GaBP2 in P3m1, No. 156; HSE12s; computed minimum direct energy gap: 1.188 eV
Hf3Si3N8 in R-3m; PBEsol (remark: without LO-TO splitting); top zone-centre optical mode: 893 cm-1
Ta2O5 (ditantalum pentoxide) in Cmmm, No. 65, at p = 3 GPa; HSE06; lowest zone-center optical phonon frequency (negative if imaginary): -32.08 cm-1
ordered Hf0.5Ti0.5GeSi in C2, No. 5; OFR2 (remark: doubtful: it includes the strain energy of another functional's geometry); formation energy: -0.43 eV/atom
Ge2SeTe in R3m, +3% uniaxial strain along [1-100], other dimensions held; LDA; computed bandgap: 0.25 eV
CdI2-type silicon(IV) sulfide in P-3m1, No. 164, +0.75% uniaxial strain parallel to [11-20]; optB88-vdW; lowest zone-center optical phonon frequency (negative if imaginary): 230.0 cm-1
ordered Mg0.5Zn0.5S0.75Se0.25 in P3m1, No. 156; PBEsol; formation energy: -1.04 eV/atom
BaAg3Ga in I4mm, No. 107; optB86b-vdW; density of states within about 0.2 eV of the Fermi energy: 0.499 states/eV per atom
Ba2AgSi in R3m, No. 160; HSE06 (remark: without LO-TO splitting); top zone-centre optical mode: 226 cm-1
LaAuSe2 in Pnnm, -3% biaxial strain in the (010) plane; r2SCAN (remark: without LO-TO splitting); top zone-centre optical mode: 230 cm-1
Mg2GeZnO4 in Pmm2, No. 25, in the Mg2SnZnO4 lattice; HSE06; computed bandgap: 2.38 eV
ordered CsLiCdTe1.5Se0.5 in C2, No. 5; PBEsol; atomic volume: 31.4 Å³ per atom